Formula  Space group  System  Method  Remark  Work function Φ [eV]
Ge2SnTe4(110)  C2/m, no. 12  film 11.6 angstroms in thickness  MS1  -  4.78
Co3Cu(11-20)  R-3m, no. 166  film 3.7 angstroms in thickness  r2SCAN+rVV10  -  4.38
TiTaMnIr(110)  F-43m, no. 216  film 6.5 angstroms in thickness  GGA-PBEsol  -  4.60
Fe2Al  -  thin film exposing the (0001) face, t_film ≈ 10 Å, surface ∥ parent {111}_cubic  HSE  doubtful  3.93
Ta2WMo6  -  thin film exposing the (100) face, ~12 Å thick, indexed on the ordered crystal's axes  HISS+SOC  -  3.94
Na2TiNi2S4(010)  C2/m, no. 12  film 5.2 angstroms in thickness  optB88-vdW  -  4.01
ZrPt7Si2(100)  I4/mmm, no. 139  film 6.0 angstroms in thickness  optPBE-vdW  -  5.22
ZrNb3N4  P-6m2  (11-20) surface, 4.5 Å film  GGA-PBEsol  -  3.88